Calculated properties

| Compound | Space group | Case | Method | Calculated Eg(surface) [eV] |
|---|---|---|---|---|
| chalcopyrite CaGeN₂ (110) | - | N-terminated, with CaGe beneath | r2SCAN meta-GGA | 2.46 |
| Sr₂MgB₂O₆ (20-1) | C2/m | BO-terminated, with Sr beneath | r2SCAN meta-GGA | 4.51 |
| YPSe₃S (010) | P-1 | Se-terminated, with Se and PSe beneath | r2SCAN+rVV10 | 1.61 |
| rutile-type MgH₂ (101) | - | H-terminated, with Mg beneath | r2SCAN meta-GGA | 3.60 |